DFT results

rhombohedral TlAgZn<sub>2</sub>O<sub>4</sub> in R-3m, #166
functional: HSE
computed least direct gap: 1.60 eV
computed band gap with spin-orbit coupling: 1.31 eV

monoclinic Ag<sub>2</sub>SeO<sub>3</sub> (silver(I) selenite) in P2<sub>1</sub>/c, #14
functional: r2SCAN+rVV10
computed least direct gap: 2.24 eV